DFT results

| formula | symmetry | method | nickel 3d density of states at the Fermi energy per eV per nickel atom | rhodium 4d density of states at the Fermi energy per eV per rhodium atom | zinc 3d density of states at the Fermi energy per eV per zinc atom | boron 2p density of states at the Fermi energy per eV per boron atom |
|---|---|---|---|---|---|---|
| nickel rhodium zinc boride (NiRh₅Zn₂B₂) | P4/mbm, no. 127 | DFT-r2SCAN | 0.81 | 0.43 | 0.007 | 0.11 |